With r2SCAN on r2SCAN+rVV10 geometries, we obtain for a Ti atom (in Cl3Ti; bonded to 3 Cl, and to 2 O of the surface) of the adsorbed product of the step O-H* + TiCl4 → O-TiCl3* + HCl on hydroxylated monoclinic ZrO2(-111), with 4.5 bridging OH per nm² (coverage 0.75 per nm²) (remark: the product may have lower forms) a Bader charge on Ti in the ground state of 2.11 e.
Calculations on CH$_{3}$C(CH$_{2}$)OH on Al/Ru-terminated RuAl(110) with rev-vdW-DF2 yield a shortest C-Ru distance (adsorbate C, surface Ru) of 2.14 Å, a shortest H-Ru distance (adsorbate H, surface Ru) of 1.92 Å, a shortest O-Al distance (adsorbate O, surface Al) of 2.08 Å, an intramolecular C–H bond length of the adsorbed species of 1.17 Å, a maximum C-C bond length within the adsorbate of 1.50 Å and an intramolecular C–O bond length of the adsorbed species of 1.47 Å.
With r2SCAN, we obtain for an O vacancy near the interface of Al2O3 on Al0.25Ga0.75N(0001) (4.7 Å into the amorphous Al2O3 from interface 2, the N face, (000-1), of Al0.25Ga0.75N against Al2O3, total charge +1, reaction: H in the O vacancy → the vacancy + H on a nearby anion) (remark: one path at one site in one model; only H's modes are counted; not checked against measurements) a ZPE correction to the forward barrier (H) of -0.025 eV, a ΔZPE of the forward barrier for D of -0.018 eV, a ΔZPE of the reverse barrier with hydrogen of -0.151 eV, a zero-point shift of the backward barrier, ²H of -0.107 eV, a zero-point energy contribution to ΔE of reaction, with hydrogen of 0.126 eV and a ZPE correction to the reaction energy (D) of 0.089 eV.
With r2SCAN+rVV10, we obtain for the etch step Cl2(g) → Cl (on a further Ge) + Cl (on a further Si), with the surface's Si-Ge parted (the first reaction of Cl2 near the Ge-Si back bond of (*Ge)(*Si)(*SiH)GeH) on Si0.5Ge0.5(100)-(2×1), with one H on each dimer atom (at a site with one Ge that starts bonded to H at 1.54, Si at 2.40, Si at 2.46 and Ge at 2.44 Å, 1.22 nm² cell) (remark: one random arrangement of the alloy; so low a frequency is only rough) a lower limit of the transition-state imaginary vibrational frequency of 121 cm⁻¹.
With RPBE//rev-vdW-DF2, we obtain for the reaction Ir(EtCp)(chd)* → Ir(cyclo[CH2CHCHCHCHCH])(EtCp)* + H* on Ir(111) precovered with 5.0 O per nm² (1.61 nm² cell, chd: 1,3-cyclohexadiene) a change in transition-state energy from the clean surface, with both energies relative to the gas of 0.03 eV.
With DD-PBE0, we obtain for H at an interstitial site in amorphous In-Hf-Zn oxide (In:Hf:Zn = 3:1:2 at. ratio) (145-atom supercell, sample 2, E$_{F}$ at the CBM, referenced to ½H$_{2}$) (remark: a learned potential made the glass; not checked against measurements) a site-minimum formation energy, charge +1 of -0.47 eV, an E$_{form}$ at the most stable site (q = -1, hydride only for q = -1) of 0.32 eV and a lowest formation energy over all sites for a hydroxyl next to two trapped electrons at charge -1 of 0.22 eV.
With r2SCAN, we obtain for an O atom (bonded to 3 Ga; 3.13 Å from the defect) at an O vacancy with one H 2.2 Å away (charge -1; as H on metal; the missing O was bonded to 2 Ga and 1 Zn; the metals nearest to the vacant site are Ga at 1.6 Å, Ga at 1.7 Å, Zn at 2.4 Å, Ga at 3.0 Å and Ga at 3.1 Å) in amorphous Ga-Zn mixed oxide with a molar Ga-to-Zn ratio of 5:1 (remark: not checked against measurements; a learned potential made the glass; metals trap two of the electrons; without the cell's charged background, about 0.2 eV higher per unit of positive charge; with the core hole its sign may differ) a ΔE$_{B}$(O 1s, initial state) with respect to the pristine-film O average of -0.28 eV and an initial-state O 1s core-level binding energy shift relative to the same atom in the defect-free structure of -0.18 eV.
With r2SCAN, we obtain for the In–F complex (In$_{Ga}$–F$_{N}$) in gallium nitride (GaN) (defect charge +2, Cs point symmetry) an average F–Ga bond length (3 bonds of the defect F, 72-site supercell, single k-point) of 2.183 Å and a total spin magnetic moment of 0 μ_B.